First-principles data

| Crystal | Symmetry | Case | Theory | Remark | Result | measured |
|---|---|---|---|---|---|---|
| orthorhombic CoPtSi2(010) surface | Pmc21, orthorhombic | 5.9-Å-thick slab | GGA-PBEsol | - | mean density of states in a window of roughly ±0.2 eV centred on EF 0.463 states/eV per atom | - |
| WP2 | Cmc21 | (010) surface, 22.3 Å film | revPBE | - | mean density of states in a window of roughly ±0.2 eV centred on EF 0.278 states/eV per atom | - |
| orthorhombic HfZrC | Pmn21, orthorhombic | - | LDA | - | mean density of states in a window of roughly ±0.2 eV centred on EF 0.676 states/eV per atom; isotropic shear modulus μ (Hill approximation) 89.14 GPa; E_VRH 229.9 GPa; ν (Hill average) 0.289; longitudinal sound speed in the polycrystalline material 5.552 km s⁻¹; transverse elastic wave velocity in the polycrystal 3.023 km s⁻¹ | - |
| tetrataenite (NiFe) | - | (110) facet, 14.0-Å-thick slab | GGA-PBEsol | - | mean density of states in a window of roughly ±0.2 eV centred on EF 0.844 states/eV per atom; max. atomic spin moment ms 2.897 μ_B | - |
| trigonal ZrV2N3(10-10) surface | P-3m1, trigonal | 10.5-Å-thick slab | GGA-PBEsol | - | mean density of states in a window of roughly ±0.2 eV centred on EF 0.605 states/eV per atom | - |
| orthorhombic CoFe | Cmmm, orthorhombic | - | LDA | - | mean density of states in a window of roughly ±0.2 eV centred on EF 0.855 states/eV per atom; mean carrier speed at the Fermi energy 3.739 10⁵ m/s; spin polarisation in the vicinity of the Fermi level -65.26 %; max. atomic spin moment ms 2.670 μ_B | Fe0.5Co0.5 (B2, Pm-3m): ordered moment 3 μB (for Fe, ordered alloy, approximate value, polarised neutron diffraction) |
| CrFeSeTe | P3m1 | (11-20) surface, 5.8 Å film | GGA-PBEsol | - | mean density of states in a window of roughly ±0.2 eV centred on EF 0.724 states/eV per atom; spin polarisation in the vicinity of the Fermi level -31.32 %; max. atomic spin moment ms 2.688 μ_B | - |
| monoclinic CoMoGe2(100) surface | P21, monoclinic | 9.6-Å-thick slab | GGA-PBEsol | - | mean density of states in a window of roughly ±0.2 eV centred on EF 0.778 states/eV per atom | - |
| rock-salt InN(001) surface | Fm-3m, cubic | 4.7-Å-thick slab | GGA-PBEsol | - | mean density of states in a window of roughly ±0.2 eV centred on EF 0.138 states/eV per atom | - |
| tetragonal SrAg2AlSb | I4mm, tetragonal | - | LDA | - | mean density of states in a window of roughly ±0.2 eV centred on EF 0.284 states/eV per atom | - |
| SnGeO4 | - | thin film exposing the (100) face, thickness ≈ 10 Å, indexed as {110} in the underlying tetragonal cell, Te substituted for the outermost O | LDA | doubtful | mean density of states in a window of roughly ±0.2 eV centred on EF 0.161 states/eV per atom | - |
| monoclinic Ta5VC6(100) surface | C2/m, monoclinic | 13.2-Å-thick slab | GGA-PBEsol | - | mean density of states in a window of roughly ±0.2 eV centred on EF 0.313 states/eV per atom | - |